First-principles data

According to r2SCANh, Zn<sub>2</sub>AgBO<sub>4</sub> [I-42m, No. 121] has a formation enthalpy of -1.7 eV atom⁻¹. At the r²SCAN level, TaMnIr2 [I4/mmm] shows a formation enthalpy of -0.6 eV atom⁻¹. According to r²SCAN, Cu<sub>12</sub>OsO<sub>16</sub>P<sub>3</sub> [P1, No. 1] has a formation enthalpy of -1.1 eV atom⁻¹. At the r²SCAN level, GaZn<sub>2</sub>Pt [Fm-3m, No. 225] shows a formation enthalpy of -0.2 eV atom⁻¹. At the r²SCAN level, InZr4N3 [P63/mmc] shows a formation enthalpy of -1.6 eV atom⁻¹. At the r²SCAN level, stannite-type ZnCu<sub>2</sub>SiTe<sub>4</sub> shows a formation enthalpy of -0.2 eV atom⁻¹. According to PBE0, Li<sub>2</sub>SiF<sub>6</sub> [Fm-3m, No. 225] has a formation enthalpy of -3.1 eV atom⁻¹. When Li2SiF6 (P321) is measured, the formation enthalpy is -688.9 kcal/mol (298 K). According to r²SCAN, Al<sub>3</sub>Pt<sub>12</sub>Ta [P4/mmm, No. 123] has a formation enthalpy of -0.8 eV atom⁻¹.